PBEsol run on Al in Fm-3m, (110) surface, 9.9 Å film finished: mean nearest-neighbour distance = 2.783 Å, film thickness measured between the outermost atomic centers = 8.378 Å, separation of the closest pair of atoms = 2.774 Å
PBE run on InBi in F-43m, (110) surface, 9.7 Å film finished: mean nearest-neighbour distance = 2.949 Å, film thickness measured between the outermost atomic centers = 7.936 Å, separation of the closest pair of atoms = 2.940 Å
PBEsol run on orthorhombic PtSi in Pnma, (001) surface, 8.9 Å film finished: mean nearest-neighbour distance = 2.399 Å, film thickness measured between the outermost atomic centers = 7.891 Å, separation of the closest pair of atoms = 2.369 Å
PBEsol run on (100)-oriented LaNi2B2C surface in I4/mmm, 5.6 Å film finished: mean nearest-neighbour distance = 1.847 Å, film thickness measured between the outermost atomic centers = 3.955 Å, separation of the closest pair of atoms = 1.462 Å
PBEsol run on (11-20)-oriented TiNbAlC surface in P-6m2, 7.6 Å film finished: mean nearest-neighbour distance = 2.239 Å, film thickness measured between the outermost atomic centers = 6.054 Å, separation of the closest pair of atoms = 2.015 Å
PBEsol run on (11-20)-oriented InScSe3 surface in P6_3/mmc, 6.5 Å film finished: mean nearest-neighbour distance = 2.559 Å, film thickness measured between the outermost atomic centers = 4.664 Å, separation of the closest pair of atoms = 2.437 Å
PBE+D3(BJ) run on Sb2Se3 in Pnma, two-dimensional structure, 2 layers finished: mean nearest-neighbour distance = 2.676 Å, distance between the outermost atomic planes = 11.23 Å, average spacing between neighboring layers = 5.963 Å
PBE run on (0001)-oriented C40 TaSi2 surface in P6_222, 11.0 Å film finished: mean nearest-neighbour distance = 2.594 Å, film thickness measured between the outermost atomic centers = 8.995 Å, separation of the closest pair of atoms = 2.541 Å
PBEsol run on rock-salt ZrC in Fm-3m, (001) surface, 9.3 Å film finished: mean nearest-neighbour distance = 2.284 Å, film thickness measured between the outermost atomic centers = 6.984 Å, separation of the closest pair of atoms = 2.238 Å
PBEsol run on (010)-oriented Cd2SSe surface in Pmc2_1, 14.6 Å film finished: mean nearest-neighbour distance = 2.543 Å, film thickness measured between the outermost atomic centers = 12.67 Å, separation of the closest pair of atoms = 2.511 Å
PBEsol run on SnSb, slab model of the (001) surface, about 9 Å thick, with Ge for the outermost Sn finished: mean nearest-neighbour distance = 2.856 Å, distance between the outermost atomic planes = 5.893 Å, dNN between a substituted site and the rest of the film = 2.765 Å
PBEsol run on (11-20)-oriented CdZnAsI surface in R3m, 4.4 Å film finished: mean nearest-neighbour distance = 2.462 Å, film thickness measured between the outermost atomic centers = 3.261 Å, separation of the closest pair of atoms = 2.332 Å
PBE run on (11-20)-oriented AuCuI2 surface in P3m1, 8.9 Å film finished: mean nearest-neighbour distance = 2.551 Å, film thickness measured between the outermost atomic centers = 8.251 Å, separation of the closest pair of atoms = 2.501 Å
r2SCAN run on TaWN2 in P-6m2, (11-20) surface, 5.8 Å film finished: mean nearest-neighbour distance = 2.091 Å, film thickness measured between the outermost atomic centers = 4.220 Å, separation of the closest pair of atoms = 2.035 Å
r2SCAN run on (110)-oriented B2 LiHg surface, 6.9 Å film finished: mean nearest-neighbour distance = 2.829 Å, film thickness measured between the outermost atomic centers = 4.839 Å, separation of the closest pair of atoms = 2.805 Å
PBE run on (11-20)-oriented Li2IrReO6 surface in R-3, 5.1 Å film finished: mean nearest-neighbour distance = 1.869 Å, film thickness measured between the outermost atomic centers = 4.996 Å, separation of the closest pair of atoms = 1.757 Å